DFT results

crystal	system	theory	result
reaction of BCl(OH)$_2$ with H$_2$O to form B(OH)$_3$ and HCl in the gas phase	-	ωB97X-D3(BJ)	first reactant's reacting B–Cl bond length 1.79 angstrom; Mayer bond index for the B-Cl bond that reacts in the first reactant 1.18; Hirshfeld partial charge on the B atom of the first reactant 0.27 e; bond distance d(H–O) (reactant 2, reacting bond) 0.96 angstrom; Mayer bond order in reactant 2 of the H–O bond involved in the reaction 1.00
the reactant complex of the gas-phase ligand exchange WH(O)2Cl + BH3 → WH2(O)2 + BH2Cl	singlet	ωB97X-D3(BJ)	B-Cl bond distance (bond that forms during the reaction) 3.63 angstrom; Mayer bond order of the B–Cl bond formed in the reaction 0.00